DFT results

A Cl atom (in Cl4MoO; bonded to Mo; one of 3 alike) of reacted MoOCl4 (split into Cl3MoO (on O) and Cl (on Hf)) on amorphous HfO₂ surface at a coverage of 6.7 OH per nm² (surface concentration Γ = 0.84 nm⁻²) was studied in HSE06 ΔSCF on r²SCAN+rVV10 geometries (remark: not checked against measurements; one small patch, and a learned potential made the glass; other products may be lower; less sure, as electrons probably drifted into a level that the hole pulls down), where its core-level Cl 2p3/2 binding-energy shift (relative to Cl bonded to Mo in gaseous MoOCl4) equals -2.75 eV. MoOF₃* → MoF₃* + O* on Mo(321) was studied in harmonic transition-state theory on r²SCAN+rVV10//rev-vdW-DF2 (remark: the same calculation in rev-vdW-DF2 missed its lab check on barriers), where its log10 of the forward rate constant in s⁻¹ (200 °C) equals 6.0, its log10 of the forward rate constant in s⁻¹ (300 °C) equals 7.3, its log10 of the forward rate constant in s⁻¹ (400 °C) equals 8.2 and its log10 of the backward rate constant in s⁻¹ (300 °C, per site at unit coverages) equals 4.6. Within CCSD(T)//ωB97X-D3(BJ), the gas-phase dissociative electron attachment e⁻ + nPrOH → C2H5 + CH2OH⁻ (parent molecule: 1-propanol) (remark: not checked against measurements) is found to have a thermochemical threshold energy at 0 K of 3.83 eV. Si-Cl bond scission by NH₃ in the halogen-etched Si model cluster Si(SiH₃)₃-Cl in water (associative attack at 1 molar etchant, with 3 more water molecules included explicitly) was studied in B3LYP-D4/C-PCM (remark: this method missed its lab check; rough, as its top isn't a saddle), where its Gibbs energy rise at 25 °C (between the two points that set ωB97M-V's barrier) equals 45.5 kJ/mol. the gas-phase dissociative electron attachment e⁻ + C5F10O → (CF3)2CFCO + CF3⁻ (parent molecule: perfluoro(3-methyl-2-butanone)) was studied in r²SCAN-D4//ωB97X-D3(BJ) (remark: not checked against measurements), where its thermochemical threshold energy at 0 K equals 1.68 eV. Within RPBE on rescaled r²SCAN geometries, interstitial B in Ru (P63/mmc) (under 1 bar each of B2H6 and H2, if no compound forms) (remark: the same calculation in r2SCAN missed its lab check on heats of solution; beyond the dilute limit, so only a formal value) is found to have a log10 of the solubility in B atoms per host atom (400 °C) of -1.0 and a log10 of the solubility in B atoms per host atom (800 °C) of 1.3. A C atom (in CH3; bonded to 3 H, and to Ir of the surface) of the adsorbed product of the step NMe2* → NMe* + CH3* (earlier: NMe2 is adsorbed alone) on bare Ir(111) slab (surface concentration Γ = 0.98 nm⁻²) was studied in r²SCAN on r²SCAN+rVV10 geometries (remark: the product may have lower forms), where its Bader charge of C (ground state) equals -0.17 e, its Bader charge of C (with the core hole, counting its charge) equals -1.10 e and its adsorbate's gain of Bader electrons with the core hole (which overstates the charge transfer) equals 0.71. Within r²SCAN+rVV10//rev-vdW-DF2, CH₂C(OH)CHCO* on Ni(111) (remark: the same calculation in rev-vdW-DF2 missed its lab check on binding energies) is found to have a harmonic free energy of adsorption at 10 Pa (200 °C) of -1.34 eV, a harmonic free energy of adsorption at 10 Pa (300 °C) of -1.03 eV and a harmonic free energy of adsorption at 10 Pa (400 °C) of -0.73 eV. Within r²SCAN+SOC, triclinic CsHg (P1̄, No. 2) (structure optimized with r2SCAN, axes chosen so that c > b > a) is found to have a product ρλ of resistivity and mean free path (constant mean free path, from the conductivity's mean over directions) of 54.7 ×10⁻¹⁶ Ω m². Within r²SCAN on r²SCAN+rVV10 geometries, the reaction Si-O + H2O → Si-OH + H-O of one molecule with one Si-O bond in vitreous Y₂Si₂O₇ (average of 2 typical bonds) (remark: barely checked against measurements; a learned potential made the glass; probably about 0.2 eV too low, to judge by coupled cluster on molecules; the search is unsure in glasses with a metal; many such bonds gave no path; the molecule may have easier ways to react; at some sites a higher saddle may lie on the way) is found to have a transition-state energy (relative to the free gas and the empty glass) of 1.61 eV. Within ωB97M-V//r²SCAN+rVV10, the reaction N-H* + HfI4 → N-HfI3* + HI at a full inhibitor layer of acetic acid (bound by AcOH + NH2* → C2H3O2* + NH3; 4.3 per nm²), less one molecule per cell, on amorphous Si₃N₄ film surface with NH₂ and NH site densities of 4.3 and 4.3 nm⁻², respectively (1.16 nm² supercell) (remark: not checked against measurements; its edge-sharing tetrahedra may be unusually reactive; one patch of a glass that a learned potential made; the slab has a lower form) is found to have a transition-state energy (relative to the separated reactants) of -0.43 eV, an activation barrier (from the adsorbed state) of 1.82 eV, a shift of the transition-state energy by the inhibitor (inhibited less uninhibited surface, each at its best site) of 1.10 eV and a reaction energy (from the separated reactants to the separated products) of -0.91 eV. The etch step (*Ge)(*GeH)(*Si)Si(OH) + H2O(g) → (*GeH)(*Si)Si(OH)2 + *GeH (H2O breaking the Si-Ge back bond) on (2×1)-reconstructed Si₀.₅Ge₀.₅(100) surface with each dimer atom terminated by one hydrogen atom (silicon atom with starting bonds of 1.66 Å to oxygen, 2.36 Å to silicon and 2.40 and 2.47 Å to germanium, losing the 2.40 Å bond, 1.22 nm² simulation cell) was studied in r²SCAN+rVV10 (remark: not checked against measurements; one random arrangement of the alloy), where its adsorption energy before reaction (negative if bound) equals -0.53 eV, its reaction energy (from the separated reactants to the product) equals -0.22 eV and its reaction energy (from the separated reactants to the product, at the best site found) equals -0.27 eV.